DFT results

crystal & symmetry & method & result \\
\hline
Ag1 Cs1 F6 Sn1 & #149 & r2SCAN & electron effective mass 0.67 electron masses \\
ordered Cd0.2Zn0.8S & #156 & r2SCAN & elastic constant (C11) 112 GPa; elastic constant (C12) 54.3 GPa; elastic constant (C13) 45.3 GPa; elastic constant (C33) 144 GPa; elastic constant (C44) 24.2 GPa; elastic constant (C14) 0.0 GPa \\
Bi1 F6 K1 & #132 & r2SCAN & field gradient Vzz (K) 0.61 ×10²¹ V/m²; field gradient's asymmetry (K) 0.00; quadrupole coupling size (K) 0.886 MHz; highest NQR line (K) 0.443 MHz; field gradient Vzz (Bi) -4.59 ×10²¹ V/m²; field gradient's asymmetry (Bi) 0.04 \\
Al1 Cl4 Sb1 Se1 & #82 & r²SCAN+rVV10 & formation energy -1.34 eV per atom \\
Gd1 In3 S6 & #11 & r2SCAN & formation energy -1.14 eV per atom \\
La2 O6 Pt1 Zn1 & #148 & r2SCAN & bulk over shear modulus 2.94; longitudinal sound speed 5.42 km/s; transverse sound speed 2.62 km/s; mean sound speed 2.95 km/s; Debye temperature 378 K; minimum lattice thermal conductivity 1.1 W/(m K) \\
Mo2 Na1 Np1 O8 & #82 & r²SCAN shifted to the HSE06 gap & calculated onset above band gap 0.04 eV; onset of direct absorption at 10 per μm 1.91 eV; direct absorption at 589 nm 23 per μm; efficiency of an ideal solar cell 0.5 μm thick by direct absorption 27.1 % \\
Bi1 Ca1 Cs1 I6 & #149 & r²SCAN+rVV10 & field gradient Vzz (Cs) -1.29 ×10²¹ V/m²; field gradient's asymmetry (Cs) 0.00; quadrupole coupling size (Cs) 0.107 MHz; highest NQR line (Cs) 0.023 MHz; field gradient Vzz (Ca) -0.118 ×10²¹ V/m²; field gradient's asymmetry (Ca) 0.00 \\
Sr3Ca3SnS8 & R-3m & r²SCAN+rVV10 & mean Bader basin volume (Sr) 18.7 Å³; mean Bader basin volume (Ca) 13.6 Å³; mean Bader basin volume (Sn) 15.1 Å³; mean Bader basin volume (S) 34.1 Å³ \\
ordered LaAs0.2P0.8 & #71 & r²SCAN+rVV10 & volume 28.0 Å³ per atom \\
C2 Fe1 Mn1 Sc1 & #119 & r2SCAN & plasma frequency 4.17 eV; rms Fermi velocity 4.58 ×10⁵ m/s; resistivity times mean free path 13.6 ×10⁻¹⁶ Ω m²; lowest plasma frequency 3.87 eV; highest plasma frequency 4.72 eV; resistivity times mean free path along best axis 10.7 ×10⁻¹⁶ Ω m² \\
Al2 Cu4 Ti1 V1 & #123 & r2SCAN & electrons per atom (filled shells, Al 3p) 2.9; band centre from the Fermi level (filled shells, Al 3p) -3.72 eV \\